compound	symmetry	system	theory	remark	result	experiment
TiWRuIr	P4mm	-	PBE	-	density of states within about 0.2 eV of the Fermi energy 0.956 states/eV per atom; average Fermi velocity 2.848 10⁵ m/s	-
Li3Au	Fm-3m	ε = +3% along [001], all other strain components zero	PBEsol	-	density of states within about 0.2 eV of the Fermi energy 0.330 states/eV per atom; average Fermi velocity 7.282 10⁵ m/s; polarization-averaged intraband plasma energy 5.866 eV; basal-plane Drude plasma energy ħω_p 5.851 eV; c-axis Drude plasma frequency 5.894 eV; E_strain 1.615 meV per atom	-
MgPd	Pm-3m	on the lattice of MgAu	PBEsol	-	density of states within about 0.2 eV of the Fermi energy 0.477 states/eV per atom; average Fermi velocity 7.883 10⁵ m/s; polarization-averaged intraband plasma energy 7.503 eV; ρ × λ (directional average) 8.310 10⁻¹⁶ Ω m²	-
InSbNAs	P3m1	-	LDA	-	density of states within about 0.2 eV of the Fermi energy 0.062 states/eV per atom	-
face-centered cubic Au	-	-	LDA	-	density of states within about 0.2 eV of the Fermi energy 0.282 states/eV per atom; average Fermi velocity 13.42 10⁵ m/s	-
CaSn2Sb2	P-3m1	cell parameters taken from CaZn2Sb2	PBEsol	-	density of states within about 0.2 eV of the Fermi energy 0.508 states/eV per atom	-
ZrF2	I4/mmm	-	LDA	-	density of states within about 0.2 eV of the Fermi energy 0.586 states/eV per atom; average Fermi velocity 2.972 10⁵ m/s; polarization-averaged intraband plasma energy 3.754 eV; basal-plane Drude plasma energy ħω_p 2.607 eV; c-axis Drude plasma frequency 5.355 eV; ρ × λ (directional average) 11.76 10⁻¹⁶ Ω m²	-
Nb3Sb	Pm-3n	-	PBE	doubtful	density of states within about 0.2 eV of the Fermi energy 0.471 states/eV per atom	-
YPd2Sn	Fm-3m	-	optB88-vdW	-	density of states within about 0.2 eV of the Fermi energy 0.533 states/eV per atom; average Fermi velocity 5.181 10⁵ m/s	-
beta-CoAl	-	uniaxial [110] strain of +1.5%	r²SCAN	-	density of states within about 0.2 eV of the Fermi energy 0.356 states/eV per atom; polarization-averaged intraband plasma energy 3.780 eV; ρ × λ (directional average) 19.84 10⁻¹⁶ Ω m²; E_strain 2.810 meV per atom; σ (uniaxial, tension positive) 5.177 GPa	-
face-centered cubic Pd	-	under biaxial strain of +2.25% in the (001) plane, other dimensions fixed	WC	-	density of states within about 0.2 eV of the Fermi energy 2.255 states/eV per atom; average Fermi velocity 2.803 10⁵ m/s; polarization-averaged intraband plasma energy 7.045 eV; basal-plane Drude plasma energy ħω_p 7.041 eV; c-axis Drude plasma frequency 7.053 eV; ρ × λ (directional average) 4.241 10⁻¹⁶ Ω m²	unstrained Pd (Fm-3m): plasma energy = 5.5 eV, plasma energy = 6.5 eV (crystalline, Drude range up to 0.16 eV, damping 0.16 eV, optical)
CsCl-type ZrRu	-	under biaxial strain of +3% in the (001) plane, other dimensions fixed	WC	-	density of states within about 0.2 eV of the Fermi energy 0.326 states/eV per atom; E_strain 42.38 meV per atom; mean in-plane stress σ∥ (positive = tensile) 12.31 GPa	-